Computed values

- chalcopyrite BeSnAs2: a photovoltaic cell's simulation (drift-diffusion, with HSE06's gap and AMSET on r2SCAN's bands) optical-to-electrical conversion efficiency under 638 nm laser irradiation 29.7 %, PV cell fill factor under monochromatic laser light at 638 nm 78 %, short-circuit responsivity under a 638 nm laser 507 mA/W, open-circuit voltage (VOC) at a laser wavelength of 638 nm 0.75 V
- arsenenic acid (HAsO3) in P-1: r2SCAN+rVV10 atomic volume 10.7 A^3/atom
- beta-sodium ferrite: r2SCAN+U shear modulus 29 GPa, Young modulus 77 GPa
- hexagonal caesium magnesium chloride, (10-10) surface: r2SCAN IP 6.49 eV
- Gd2Co2Al in Immm, (013) surface: r2SCAN E_vac − EF 3.54 eV
- Fe2VAl in Fm-3m: r2SCAN calculated density 6.96 g/cm³, ΔE vs. competing phases -43 meV per atom, cohesive energy 4.66 eV per atom
- ordered K1.5Li1.5P in P3m1: r2SCAN formation enthalpy -0.49 eV per atom
- Bi4MnFe3O12 in P1: HSE06 calculated band gap Eg 2.83 eV